Calculated properties

- thermal atomic layer deposition of molybdenum on the Mo(110) surface using sequential pulses of Mo(EtCp)2H2 and (CH3)3CNH2, doses: 10 Pa for 2 s then 100 Pa for 10 s, with 5 s purges: a mean-field microkinetic model on RPBE//rev-vdW-DF2 (worse than guessing on published processes) (remark: this model missed its lab check; the precursor already loosens a ligand as it lands; the model has no sink for the precursor's carbon, so any that stays limits growth; no growth of Mo, with solid Mo2C favoured; that may be false, as this functional puts deposition too far uphill) net Mo loading per cycle at T = 200 °C 0.012 atoms/nm²